| formula | case | functional | zero-point vibrational energy (ZPVE) correction to the barrier height from the adsorbed state [eV] | zero-point energy correction to the TS energy with respect to the isolated reactants [eV] | zero-point vibrational energy (ZPVE) correction to the coadsorption energy of the two unreacted molecules [eV] | ZPE(separated products) − ZPE(separated reactants) [eV] |
|---|---|---|---|---|---|---|
| α-quartz SiO2(0001) slab at a geminal hydroxyl coverage of 9.7 OH/nm² | etch step (*O)SiF3 + HF(g) + MeOH(g) → *OH + CH3OH(g) + SiF4(g) (HF breaking the last Si-O back bond, with MeOH as the proton's relay; once the site has reacted with 1 HF), supercell cross-section 1.44 nm² | r2SCAN+rVV10 | -0.02 | 0.13 | 0.15 | 0.07 |